TaNbRe$_4$Mo$_2$ (space group P$\bar{4}$m2) | PET-OMat-S (machine-learned potential) (remark: without LO-TO splitting) | highest optical phonon frequency at Γ 229 cm-1
EuZnBi (space group P6$_3$/mmc) | DFT-r2SCAN | density of states within about 0.2 eV of the Fermi energy 0.537 states/eV per atom | spin polarisation near the Fermi level 34.92 % | largest atomic spin magnetic moment 6.590 μ_B
CdMg$_7$S$_6$Se$_2$ (space group P3m1), +3% biaxial strain in the (0001) plane, other dimensions held | DFT-PBEsol | electron effective mass 0.24 m0
SrTlAlSe$_4$ (space group P4/nbm) | SG4 | ΔE$_f$ -0.95 eV/atom
Au$_2$SnSb$_2$ (space group R$\bar{3}$m), -1.5% biaxial strain in the (0001) plane | DFT-HSE06 | calculated band gap 0.00 eV
VInO$_3$ (space group P6$_3$/mmc) | DFT-r2SCAN | largest atomic spin magnetic moment 1.922 μ_B | median of the energy distribution of optical transitions 6.047 eV
PdMoO$_4$ (space group P2/c) | PET-OMat-S (machine-learned potential) | K$_0$ 114 GPa
Cu2CoTiSe4 (space group I-42m) | PET-OMat-S (machine-learned potential) | mean atomic volume 22.0 A^3/atom
YSbCu2Te4 (space group P2/m) | DFT-HSE06 | absorption edge at α = 10 μm⁻¹ 2.128 eV | 589 nm reflectivity 45.04 % | index of refraction n for 589 nm light 5.050 | extinction coefficient κ (λ = 589 nm) 0.393 | index of refraction n for 193 nm light 1.450 | extinction coefficient κ (λ = 193 nm) 1.954
LiIrS$_2$ (space group P$\bar{3}$m1) | DFT-PBEsol (remark: without LO-TO splitting) | highest optical phonon frequency at Γ 352 cm-1
LuBiAl2O6 (space group P4/mmm) | DFT (LDA) | calculated minimum vertical band gap 3.018 eV
Cu$_2$Cr$_3$TaS$_8$ (space group R$\bar{3}$m), spins 120° order | DFT (LDA) | density of states within about 0.4 eV of the Fermi energy 0.375 states/eV per atom | largest atomic spin magnetic moment 2.316 μ_B | energy relative to the ferromagnetically initialized state 8.452 meV per Cr atom
FeNi$_2$Ga (space group I4/mmm), on the lattice of FePt2Ga | DFT-PBEsol | magnetization M 0.92 μB/atom; vs observed: unstrained FeNi2Ga (orthorhombic martensite): saturation moment per atom 0.792 μB (5 K)
SrPdP$_6$ (space group C2/m) | WC | calculated band gap 0.25 eV
SrCu$_2$O$_4$ (space group I4$_1$/a) | DFT-PBEsol (remark: doubtful) | electron effective mass 7.37 m0
Sc$_7$Ge$_2$Te$_2$ (space group Imm2) | PET-MAD-S 1.6 (machine-learned potential) (remark: without LO-TO splitting) | highest optical phonon frequency at Γ 260 cm-1
HfTiS$_3$Se (space group Pm), on the lattice of HfZrS3Se | r2SCAN+D3(BJ) | mean nearest-neighbour distance 2.506 angstrom | mean distance between the titanium site and the 6 closest atoms 2.499 angstrom
SmYCo (space group Immm), -0.5% biaxial strain in the (100) plane | DFT-PBEsol (remark: doubtful) | density of states within about 0.2 eV of the Fermi energy 3.636 states/eV per atom | spin polarisation near the Fermi level 78.01 % | largest atomic spin magnetic moment 5.538 μ_B | strain-induced change in total energy 0.276 meV per atom | avg. in-plane stress (+ = tension) -0.319 GPa
SrMnSn (space group P4/nmm), at 2 GPa | DFT-PBEsol | magnetization M 0.00 μB/atom
Y$_2$Fe$_{17}$C$_3$ (space group R$\bar{3}$m) | DFT-PBE | magnetization M 1.56 μB/atom
Cd$_4$HgSeTe$_4$ (space group I4mm) | DFT-PBEsol | mean atomic volume 26.2 A^3/atom
Mn$_6$NiBi$_2$ (space group P$\bar{6}$2m) | r2SCAN+rVV10 | density of states within about 0.2 eV of the Fermi energy 0.260 states/eV per atom | largest atomic spin magnetic moment 4.094 μ_B
WCu$_6$Al$_5$ (space group Cmmm) | SG4 | ΔE$_f$ -0.07 eV/atom
ordered Mo$_{0.5}$W$_{0.5}$O$_3$ (space group P4mm), -3% biaxial strain in the (001) plane, other dimensions held | DFT-PBEsol (remark: without LO-TO splitting) | highest optical phonon frequency at Γ 1118 cm-1